Q: What does LDA (VWN) give for Mo₂SSe₂Te (space group P3m1, trigonal) (P3m1 ordered phase, 4% dissimilar pairs) (remark: doubtful: it includes the strain energy of another functional's geometry)?
A: The relative energy taking the P3m1 atomic ordering with 31% unlike-species pairs as zero is -2.250 meV atom⁻¹.

Task: estimate the PET-MAD-S 1.6 (machine-learned potential) result for Si₄Ge₂CSn (space group P3m1, trigonal) (P3m1 ordered phase, 23% dissimilar pairs).
Answer: relative energy taking the P3m1 atomic ordering with 31% unlike-species pairs as zero -213.1 meV atom⁻¹